{"compound": "Ti3Ni3Ge2Si", "space_group": "P-62m", "system": "(10-10) surface, 10.7 Å film", "method": "PBEsol", "work function Φ [eV]": 3.80}
{"compound": "monoclinic sodium manganese oxide (NaMn₃O₆)", "space_group": "C2/m, No. 12", "system": "(0 1 0) surface plane, 4.2 Å thin film", "method": "HSE06", "E_vac − E_VBM [eV]": 6.55}
{"compound": "hexagonal Ti-Ga-Sn compound Ti₄GaSn", "space_group": "P-6m2, No. 187", "system": "Al-on-Ga substitution, on 1 of 6 sublattice sites", "method": "r2SCAN", "substitution energy [eV]": 0.25}
{"compound": "rhombohedral B₄P₂AsSb", "space_group": "R3m, No. 160", "method": "LDA", "electron effective mass [m_e]": 0.31}
{"compound": "MgC2", "space_group": "P42/mnm", "system": "Te substituting for Mg, 6.25% Te", "method": "r2SCAN", "unit-cell parameter a [Å]": 3.982, "cell parameter along the c axis [Å]": 4.920, "mean dopant–neighbour distance over the 2 closest atoms [Å]": 2.298, "lattice volume change on a per-atom basis [%]": 2.536}
{"compound": "Y3Ni2Zn", "space_group": "P4/mmm", "system": "(101) surface, 6.5 Å film", "method": "HISS", "mean density of states in a window of roughly ±0.2 eV centred on E_F [states/eV per atom]": 0.572}
{"compound": "tetragonal AgSbF₄", "space_group": "P4/mmm, No. 123", "method": "WC", "C44 [GPa]": 17.38, "ν_H": 0.367, "longitudinal sound speed in the polycrystalline material [km s⁻¹]": 4.497, "transverse wave speed c_T in a polycrystalline solid [km s⁻¹]": 2.062, "Debye temperature from elastic wave velocities [K]": 283.0}
{"compound": "trigonal Y-Cu-In compound Y₃Cu₂In₃", "space_group": "P31m, No. 157", "system": "neutral antisite Cu on the In sublattice, 24 atoms per supercell, pure elements as reference", "method": "MACE-MPA-0 (machine-learned potential)", "defect formation energy [eV]": 0.78}
{"compound": "monoclinic copper titanium oxide (Cu₂Ti₃O₈)", "space_group": "C2/m, No. 12", "system": "Nb-on-Ti substitution (site 1 of 2), on 1 of 6 sublattice sites", "method": "r2SCAN+D3(BJ)-ATM", "remark": "not the ground state", "substitution energy [eV]": 0.97}
{"compound": "orthorhombic ScInSi₂O₇", "space_group": "Imma, No. 74", "method": "SevenNet-0 (machine-learned potential)", "bulk elastic modulus [GPa]": 240}
{"compound": "trigonal VNbCSn", "space_group": "P-3m1, No. 164", "system": "neutral H interstitial, 32-atom simulation cell", "method": "r2SCAN+SOC", "mean density of states in a window of roughly ±0.4 eV centred on E_F [states/eV per atom]": 0.572}
{"compound": "ReGa3", "space_group": "P42/mnm", "system": "(100) surface, 12.9 Å film", "method": "BEEF-vdW", "remark": "doubtful: it includes the strain energy of another functional's geometry", "E_surf [J m-2]": 1.54}